Crystal & Symmetry & Case & Theory & Cell volume per atom [Å3/atom] \\
\hline
NiCu2Sn4 & C2/m & - & r²SCAN & 19 \\
HfTaSi$_2$O$_7$ & C2, #5 & - & GGA-PBEsol & 12 \\
HfTiSnO$_6$ & P312, #149 & - & GGA-PBEsol & 11 \\
Tl$_2$HSeBr & P2$_1$/m, #11 & (001) plane strained biaxially by +2.4% & r²SCAN & 29 \\